[r2SCAN] amorphous InGaZnO4 of low density (5.53 g/cm³), Ga atom (bonded to 4 O; 3.66 Å from the defect) at an O vacancy (charge 0; the missing O was bonded to 2 In and 1 Ga; nearest metals Ga at 1.2 Å, In at 1.8 Å, In at 2.6 Å, Ga at 3.3 Å and Zn at 3.6 Å) (remark: not checked against measurements; a learned potential made the glass; with the core hole its sign may differ): initial-state Ga 1s core-level binding energy shift relative to the Ga average in the defect-free film = -0.10 eV, initial-state ΔBE(Ga 1s) vs. the same atom without the defect = -0.31 eV